At the r2SCAN (our DFT code, on a learned potential's structure, mesh ang: 32) level, a Σ5(210) boundary in Cu with co-segregated C (interstitial position 2) and S (open substitutional position) shows an E<sub>seg</sub> per defect of -0.383 eV and a grain-boundary energy γ<sub>GB</sub> of 0.146 J/m^2.

At the PET-MAD (a learned potential, grain ang: 16, relaxed ang: 12) level, a (11-23) grain boundary in Ru with S substituted at the small-volume site shows an E<sub>seg</sub> per defect of -0.573 eV, a grain-boundary energy γ<sub>GB</sub> of 1.28 J/m^2 and a grain boundary excess volume of 0.858 angstrom.

According to PET-MAD (a learned potential), a Σ5(210) grain boundary in W with B in hole 1 has an E<sub>seg</sub> per defect of -4.37 eV and a grain boundary excess volume of 0.424 angstrom.

At the PET-MAD (a learned potential) level, a Σ13(320) grain boundary in Cu with a vacancy at the loose site shows an E<sub>seg</sub> per defect of 0.265 eV and a grain boundary excess volume of 0.784 angstrom.

According to PET-MAD (a learned potential), the S-decorated Σ3(112) boundary in Ir (interstitial position 1, 2× supercell) has an E<sub>seg</sub> per defect of -0.498 eV, a grain-boundary energy γ<sub>GB</sub> of 0.623 J/m^2 and a grain boundary excess volume of 0.479 angstrom.

At the PET-MAD (a learned potential) level, a Σ5(310) Cu grain boundary with C at interstitial sites 1 and 2 (2-fold supercell) shows an E<sub>seg</sub> per defect of -0.589 eV, a grain-boundary energy γ<sub>GB</sub> of 0.483 J/m^2 and a grain boundary excess volume of 0.509 angstrom.

At the PET-MAD (a learned potential) level, the Mo Σ13(134) GB + O_i (site 3) shows an E<sub>seg</sub> per defect of -2.13 eV and a grain boundary excess volume of 0.402 angstrom.

At the PET-MAD (a learned potential) level, a Σ5(310) grain boundary in W with Cl in hole 1 shows an E<sub>seg</sub> per defect of -3.49 eV and a grain boundary excess volume of 1.10 angstrom.

According to PET-MAD (a learned potential), a 2-fold supercell of the Σ5(310) grain boundary in copper with sulfur replacing the host atom at the small-volume site has an E<sub>seg</sub> per defect of -0.749 eV, a grain-boundary energy γ<sub>GB</sub> of 0.652 J/m^2 and a grain boundary excess volume of 0.609 angstrom.

According to PET-MAD (a learned potential, grain ang: 18, relaxed ang: 12), the C-decorated Σ3(112) boundary in Mo (interstitial position 1, 2× supercell) has an E<sub>seg</sub> per defect of -1.28 eV and a grain boundary excess volume of 0.298 angstrom.

At the r²SCAN level, a Σ11(113) Cu grain boundary with Si segregated to interstitial site 1 shows an E<sub>seg</sub> per defect of 0.123 eV, a grain-boundary energy γ<sub>GB</sub> of 0.543 J/m^2, a grain boundary excess volume of 1.23 angstrom and a specific GB resistivity γ of 0.3877 fΩ m².

At the PET-MAD (a learned potential) level, the Mo Σ3(111) GB with interstitial P at site 1 and Cl substituting for Mo at the loose site shows an E<sub>seg</sub> per defect of -1.83 eV, a grain-boundary energy γ<sub>GB</sub> of -1.59 J/m^2 and a grain boundary excess volume of 3.91 angstrom.

According to PET-MAD (a learned potential), the second configuration of the Σ3(112) grain boundary in copper with interstitial oxygen at site 1 has an E<sub>seg</sub> per defect of -0.678 eV, a grain-boundary energy γ<sub>GB</sub> of 0.698 J/m^2 and a grain boundary excess volume of 0.373 angstrom.

At the r2SCAN (our DFT code, relaxing) level, the Rh Σ27(115) GB with interstitial F at site 1 and Cl substituting for Rh at the expanded site shows an E<sub>seg</sub> per defect of -2.45 eV, a grain-boundary energy γ<sub>GB</sub> of -2.74 J/m^2, a grain boundary excess volume of 1.66 angstrom and a specific GB resistivity γ of 0.6482 fΩ m².

According to PET-OMATPES (a learned potential), a Σ5 twist (100) grain boundary in Co, second form, with S in hole 1 and B in hole 2 and B in hole 3 has an E<sub>seg</sub> per defect of -1.73 eV, a grain-boundary energy γ<sub>GB</sub> of -1.09 J/m^2 and a grain boundary excess volume of 0.821 angstrom.

According to PET-MAD (a learned potential), a Σ7(123) grain boundary in W with N in hole 1 has an E<sub>seg</sub> per defect of -2.45 eV, a grain-boundary energy γ<sub>GB</sub> of 0.189 J/m^2 and a grain boundary excess volume of 0.374 angstrom.

At the LDA (Quantum ESPRESSO, on a learned potential's structure) level, a (10-13) grain boundary in Ru with C in hole 1 shows an E<sub>seg</sub> per defect of -1.19 eV and a grain-boundary energy γ<sub>GB</sub> of 0.0105 J/m^2.

According to PET-MAD (a learned potential), a Σ27(115) Rh GB with Si_i in each of cavities 1 and 2 has an E<sub>seg</sub> per defect of -0.909 eV and a grain boundary excess volume of 1.34 angstrom.

According to PET-MAD (a learned potential), a Σ11(113) Ir grain boundary with C segregated to interstitial site 1 has an E<sub>seg</sub> per defect of -0.26 eV, a grain-boundary energy γ<sub>GB</sub> of 0.116 J/m^2 and a grain boundary excess volume of 0.517 angstrom.

At the PET-MAD (a learned potential) level, Ru (20-23) GB with O_i (site 3) + S_Ru (loose site) + vacancy V_Ru (tight site) shows an E<sub>seg</sub> per defect of -1.36 eV, a grain-boundary energy γ<sub>GB</sub> of 0.547 J/m^2 and a grain boundary excess volume of 0.979 angstrom.

According to r2SCAN (our DFT code, relaxing), a Σ17(334) grain boundary in Mo with a vacancy at the tight site has an E<sub>seg</sub> per defect of -3.02 eV, a grain boundary excess volume of 0.203 angstrom and a specific GB resistivity γ of 0.7566 fΩ m².

At the PET-MAD (a learned potential) level, a Σ5(310) grain boundary in Cu with N in hole 1 shows an E<sub>seg</sub> per defect of -0.483 eV, a grain-boundary energy γ<sub>GB</sub> of 0.562 J/m^2 and a grain boundary excess volume of 0.480 angstrom.

At the PET-MAD (a learned potential) level, the Ru (10-13) GB (configuration 2, 2× supercell) with a vacancy at its compressed site shows an E<sub>seg</sub> per defect of -0.829 eV, a grain-boundary energy γ<sub>GB</sub> of 1.43 J/m^2 and a grain boundary excess volume of 0.271 angstrom.

According to r2SCAN (our DFT code, on a learned potential's structure, mesh ang: 32), a Σ5(210) grain boundary in Rh with S at interstitial site 1 and substitutional Si at the tight site has an E<sub>seg</sub> per defect of -1.17 eV and a grain-boundary energy γ<sub>GB</sub> of -0.823 J/m^2.

At the r2SCAN (VASP, mesh ang: 32) level, Co Σ27(115) with H_i at sites 1 and 3 and Si_Co at the tight GB site shows an E<sub>seg</sub> per defect of -0.216 eV and a grain-boundary energy γ<sub>GB</sub> of 0.535 J/m^2.

According to r²SCAN, a Σ11(113) Co grain boundary with H segregated to interstitial site 1 has an E<sub>seg</sub> per defect of -0.102 eV, a grain-boundary energy γ<sub>GB</sub> of 0.396 J/m^2, a grain boundary excess volume of 0.153 angstrom and a specific GB resistivity γ of 0.4897 fΩ m².

According to r²SCAN, a (10-11) grain boundary in Ru with O in hole 1 has an E<sub>seg</sub> per defect of -1.28 eV, a grain-boundary energy γ<sub>GB</sub> of -0.986 J/m^2, a grain boundary excess volume of 0.598 angstrom and a specific GB resistivity γ of 0.8275 fΩ m².

According to PET-MAD (a learned potential), the Rh Σ11(113) GB with B and H co-segregated to interstitial sites 1 and 2 respectively has an E<sub>seg</sub> per defect of -0.408 eV, a grain-boundary energy γ<sub>GB</sub> of -0.661 J/m^2 and a grain boundary excess volume of 0.678 angstrom.

According to PET-MAD (a learned potential), a Σ3(111) twin boundary in Ir with B occupying interstitial position 1 has an E<sub>seg</sub> per defect of -0.679 eV, a grain-boundary energy γ<sub>GB</sub> of -1.63 J/m^2 and a grain boundary excess volume of 1.04 angstrom.

According to PET-MAD (a learned potential), a Σ5(310) Mo GB with S_Mo at the loose site in a cell enlarged by a factor of 3 has an E<sub>seg</sub> per defect of -1.34 eV and a grain boundary excess volume of 0.487 angstrom.

According to r²SCAN, the Σ3(112) GB of W with B_i at site 1 and Si_W at the tight site (2× cell) has an E<sub>seg</sub> per defect of -0.856 eV, a grain-boundary energy γ<sub>GB</sub> of -0.274 J/m^2, a grain boundary excess volume of 0.910 angstrom and a specific GB resistivity γ of 1.741 fΩ m².

According to PET-MAD (a learned potential), a (10-15) grain boundary in Ru with C in hole 1 and C in hole 2 and O for its roomy atom has an E<sub>seg</sub> per defect of -0.976 eV, a grain-boundary energy γ<sub>GB</sub> of 0.266 J/m^2 and a grain boundary excess volume of 0.789 angstrom.